DFT results

Crystal & Symmetry & Functional & Remark & Hole effective mass (harmonic mean over directions) [m_0] \\
\hline
monoclinic Al$_3$AsB$_2$P$_4$ & Cm & r2SCAN+D3(BJ) & doubtful & 0.338 \\